Task: estimate the r²SCAN result for the neutral H interstitial in MoMnCo₂ (space group P4/mmm) (pure-element reservoirs, 32-atom supercell) (remark: doubtful).
Answer: defect formation enthalpy ΔHf 0.09 eV

Task: estimate the r²SCAN result for a neutral Ir-on-Zr antisite in Zr2Ir3PtSi4 (space group P-4m2) (40-atom cell, from the pure elements).
Answer: defect formation enthalpy ΔHf 3.93 eV

Task: estimate the GGA-PBEsol result for Al substituting for Pt (next to 8 Pt and 4 Zn) in Pt₅Pd₂Zn (space group I4/mmm) (1/25 substitution).
Answer: electronic density of states near the Fermi level (within about 0.4 eV) 0.914 states/eV per atom

Q: What does rVV10 give for a free-standing 2D crystal of YBiO₂I₂ (space group P4mm) (1-layer)?
A: The E_form is -2.07 eV/atom.

Task: estimate the PET-OMat-S (machine-learned potential) result for Cd substituting for Al (site 1 of 2) in barium aluminum tantalate (Ba₂AlTaO₆) (space group R3̄m) (1/4 substitution).
Answer: substitution energy E_sub 5.56 eV

Q: What does r²SCAN+D3(BJ) give for CaSn₂Bi₂ (space group Cmcm)?
A: The electronic density of states near the Fermi level (within about 0.4 eV) is 0.376 states/eV per atom.

Task: estimate the r²SCAN+rVV10 result for Li substituting for In (site 1 of 2) in In₃Te₄ (space group R3̄m) (1/12 substitution).
Answer: cell parameter a 4.256 Å, lattice parameter c 40.93 Å, mean dopant–neighbour distance over the 6 closest atoms 3.000 Å and atomic volume change ΔΩ/Ω0 -1.102 %

Task: estimate the r²SCAN result for WMo₉Ge₄Si₂ (space group P1).
Answer: cell parameter a 4.942 Å, unit-cell parameter b 7.343 Å and lattice parameter c 7.347 Å

Q: What does r²SCAN give for ReSSe (space group I4̄m2)?
A: The cell parameter a is 6.861 Å and the lattice parameter c is 9.703 Å.

Q: What does GGA-PBEsol give for the (101) face of Rb₂ZrCl₄Br₂ (space group I4/m) (film thickness 6.0 Å)?
A: The surface energy is 0.06 J m-2.

Q: What does HSE give for a neutral As vacancy defect in Sr₂In₂Bi₂As (space group C2/m) (cell size N_atoms = 28)?
A: The electronic density of states near the Fermi level (within about 0.4 eV) is 0.326 states/eV per atom.

Task: estimate the DFT-LDA result for Pb substituting for Ag in Ag2IrF6 (space group P-31m) (25% Pb).
Answer: electronic density of states near the Fermi level (within about 0.4 eV) 0.742 states/eV per atom, spin polarisation in the vicinity of the Fermi level -12.52 %, cell spin magnetic moment 0.706 μB and maximum local spin moment 0.159 μB

Q: What does HSE give for Hf₂PdNi₃Al₂ (space group P4̄m2)?
A: The electronic density of states near the Fermi level (within about 0.4 eV) is 0.475 states/eV per atom.

In experiments on CdS (phase not stated), the band gap is 2.4 eV (direct, bulk).
Task: estimate the r²SCAN50 result for rock-salt cadmium monosulfide.
Answer: calculated widest DOS gap near the Fermi level EF 3.859 eV and calculated energy of the lowest unoccupied state relative to the highest occupied state 3.859 eV

Q: What does optPBE-vdW give for Au substituting for Pd (next to 1 As) in V2Pd8As (space group P-1) (1 in 24)?
A: The substitution energy E_sub is 0.47 eV.

Q: What does DFT-LDA give for the (100) face of Al₃BP₃As (space group Pmm2) (film thickness 9.2 Å)?
A: The electron affinity χ is 5.22 eV.

Q: What does r²SCAN give for neutral antisite Cu on the Nb sublattice in Nb₂Co₃Cu (space group R3̄m) (cell size N_atoms = 24)?
A: The average outward breathing displacement of the defect's nearest neighbours is -0.036 Å and the maximum displacement of a host atom from its unrelaxed position is 0.144 Å.

Task: estimate the SCAN0 result for N substituting for O (site 1 of 2) in SrBiO3 (space group R3) (4.17% N) (remark: doubtful).
Answer: calculated widest DOS gap near the Fermi level EF 2.409 eV

Q: What does GGA-PBEsol give for neutral antisite Pu on the Al sublattice in AuCu3-type PuAl₃ (supercell size: 32 atoms, chemical potential limit: Pu-rich) (remark: not the ground state)?
A: The defect formation enthalpy ΔHf is -0.33 eV.

Q: What does r²SCAN give for a neutral Ga vacancy defect in Zr₃Ru₄Ga (space group P4/mmm) (cell size N_atoms = 32) (remark: doubtful: the result may have an error that comes from the set-up or the analysis)?
A: The average outward breathing displacement of the defect's nearest neighbours is -0.010 Å.

Q: What does GGA-PBEsol give for Ir substituting for As in Cu₃AsS₄ (space group Pmn2₁) (1/4 substitution)?
A: The electronic density of states near the Fermi level (within about 0.4 eV) is 0.276 states/eV per atom.

Q: What does HISS give for the (110) surface of Fe2PtPdNi2 (space group P4/mmm) (3.7 Å film)?
A: The total magnetic moment per atom is 1.50 μB/atom.

Task: estimate the r²SCAN+SOC result for the (100) surface of BaAg2Al2 (space group P4/nmm) (9.2 Å film) (remark: doubtful: it includes the strain energy of another functional's geometry).
Answer: surface energy 0.79 J m-2

Q: What does HSE12s give for the (001) face of Ag₃Sn₄ (space group C2/m) (film thickness 11.1 Å) (remark: doubtful: it includes the strain energy of another functional's geometry)?
A: The surface energy is 0.58 J m-2.